Si2CGe in Cmm2 / DFT (LDA) / N(E) within ~0.4 eV of E_F: 0.062 states/eV per atom
MgAg2GeS4 in Pmn21, Pb substituting for Ag, 6.25% Pb / DFT-r2SCAN / calculated gap between the highest occupied and lowest unoccupied levels: 0.000 eV
triclinic Rb4Fe2S5 in P-1 / DFT-PBEsol (remark: not the ground state) / lattice parameter a: 7.368 Å / b lattice parameter: 8.340 Å / cell parameter along the c axis: 10.20 Å
tetragonal PtAg8 in I4/mmm, lithium-on-silver substitution (next to 10 Ag and 2 Pt), on 1 of 24 sublattice sites / r2SCAN+SOC (remark: doubtful: it includes the strain energy of another functional's geometry) / substitutional energy: -0.63 eV
tetragonal ZrMn2B2 (100) in I4/mmm, d_slab = 6.7 Å / HISS (remark: doubtful: it includes the strain energy of another functional's geometry) / γ_surf: 1.73 J m⁻²
tetragonal BaAu2ZnIn (100) in I-4m2, d_slab = 4.5 Å / DFT-r2SCAN / N(E) within ~0.2 eV of E_F: 0.600 states/eV per atom
CoRh3As4P4 in P1 / AM05 (remark: doubtful: it includes the strain energy of another functional's geometry) / enthalpy of mixing ΔH_mix from the P21/c end members RhAsP and CoAsP: 16.70 meV/atom
rhombohedral Cs4Na4Tl4BiSb3 in R3m / PET-MAD-S 1.6 (machine-learned potential) / volume per atom: 39.6 Å³/atom
tetragonal Na2BaSiSe4 (100) in I-42m, d_slab = 11.1 Å / DFT-PBEsol / γ_surf: 0.32 J m⁻²
orthorhombic Fe3Co2Si3 in Cmmm / PET-OMat-S (machine-learned potential) / Debye temperature from elastic wave velocities: 485.8 K
B1 sodium chloride (001), d_slab = 14.0 Å / PBEsol+D3(BJ) / γ_surf: 0.36 J m⁻²; vs lab value: surface energy = 0.3 J/m² ((001) face, extrapolated to 0 K, cleavage or contact angle)
monoclinic Cu2InGaSe2Te2 in C2 / DFT-PBEsol / volume per atom: 25.4 Å³/atom
orthorhombic MgCdZnS3 (100) in Imm2, d_slab = 7.9 Å / MS2 / calculated VBM–CBM gap: 2.60 eV
HfPd9Zn2 in P4/mmm, In substituting for Pd (site 2 of 4), 1 in 36 / MACE-MPA-0 (machine-learned potential) / substitutional energy: -1.34 eV
monoclinic HfZrNb2S8 in C2/m, phosphorus-on-sulfur substitution (site 1 of 4), on 1 of 16 sublattice sites / DFT (LDA) (remark: doubtful: it includes the strain energy of another functional's geometry) / substitutional energy: 1.66 eV
triclinic lanthanum disilicate in P1, nitrogen-on-oxygen substitution (site 11 of 14), on 1 of 28 sublattice sites / HSEsol / calculated widest gap in the density of states around E_F: 2.817 eV / calculated gap between the highest occupied and lowest unoccupied levels: 2.670 eV / total spin magnetic moment of the cell: 1 μ_B / largest single-site spin moment (m_max): 0.586 μ_B
orthorhombic BaSrCu6O8 in Immm / r2SCAN+D4 (remark: doubtful: it includes the strain energy of another functional's geometry) / ΔE_f: -1.32 eV atom⁻¹
La5Si2Sb in Fmmm, neutral Sb-on-Si antisite (site 2 of 2), 32-atom cell / HISS (remark: doubtful: the cells may differ in a second way, such as a distortion that only some of them made, so their differences needn't come from the stated change) / N(E) within ~0.4 eV of E_F: 0.951 states/eV per atom
orthorhombic Y8O5N in C222 / optB88-vdW / calculated VBM–CBM gap: 0.00 eV
trigonal NiTeS in P3m1 / DFT-r2SCAN (remark: doubtful: it includes the strain energy of another functional's geometry) / ΔE_f: -0.26 eV atom⁻¹
trigonal Zr8Ga4CN3 in P-3m1, neutral zirconium vacancy (site 1 of 4), 48 atoms per supercell / DFT-PBEsol / N(E) within ~0.4 eV of E_F: 0.375 states/eV per atom
trirutile Ta2VO6, cobalt-on-vanadium substitution, on 1 of 4 sublattice sites / DFT-r2SCAN (remark: not the ground state; doubtful) / largest single-site spin moment (m_max): 2.622 μ_B
orthorhombic Ti3VO8 (010) in Immm, d_slab = 9.7 Å / PET-OMat-S (machine-learned potential) / γ_surf: 0.68 J m⁻²
cubic MoIr7 in Fm-3m, palladium-on-iridium substitution (next to 12 Ir), on 1 of 28 sublattice sites / DFT-PBEsol / lattice parameter a: 7.679 Å / average of the 12 shortest interatomic distances from the doping site: 2.737 Å / relative change in volume per atom: 0.096 %
La3GeS2 in P-3m1 / DFT-r2SCAN / lattice parameter a: 4.301 Å / cell parameter along the c axis: 10.35 Å
monoclinic Ta5Mo3 in C2/m / DFT-PBEsol / Debye temperature from elastic wave velocities: 311.3 K
trigonal VW4CrN6 in P3m1, copper-on-chromium substitution, on 1 of 4 sublattice sites / PBEsol+DMFT / maximum dynamically screened moment of a d shell in the paramagnetic state: 1.338 μ_B / max. instantaneous d moment: 2.322 μ_B
rhombohedral Ta3Mo5 in R3m / r2SCAN+SOC / N(E) within ~0.4 eV of E_F: 0.567 states/eV per atom
triclinic BeZn3HgTe5 in P1 / SevenNet-l3i5 (machine-learned potential) / ΔE_f: -0.39 eV atom⁻¹
orthorhombic VSe5 in Cmcm, two-dimensional crystal, number of layers: 2 / HSE06+D3(BJ) / spin polarisation in the vicinity of the Fermi level: 18.95 % / largest single-site spin moment (m_max): 1.392 μ_B
trigonal Ta2CrC3 in P-3m1, niobium-on-chromium substitution, on 1 of 8 sublattice sites / DFT-HSE06 (remark: doubtful: the cell isn't fully relaxed) / substitutional energy: -1.65 eV
triclinic Pd8SnAs2 in P-1 / PET-MAD-S 1.6 (machine-learned potential) / Hill shear modulus: 36.32 GPa / E_VRH: 100.4 GPa / ν (Hill average): 0.382 / polycrystalline longitudinal elastic wave velocity v_l: 4.233 km s⁻¹ / speed of sound (shear waves, polycrystal): 1.847 km s⁻¹ / Debye temperature from elastic wave velocities: 247.1 K